Compound & Symmetry & Method & Enthalpy of formation [eV per atom] \\
\hline
La₉Al₃N₂ & P3̄m1 & r2SCAN meta-GGA & -0.66 \\
Hf₄CdGa₁₀Al & P4mm & r²SCAN+rVV10 & -0.36 \\
half-Heusler MnNiSb & F4̄3m & r2SCAN meta-GGA & -0.38 \\
Ba₇Zn₈W(CO₃)₈F₁₆ & P1 & r2SCAN meta-GGA & -2.40 \\